PBEsol run on tetragonal Ge₂Pt₂Y in P4/nmm finished: density of states within about 0.2 eV of the Fermi level = 0.550 states/eV per atom
PBEsol run on tetragonal Mn₃Nb₂Zr in I4/mmm finished: energy of formation = -0.13 eV per atom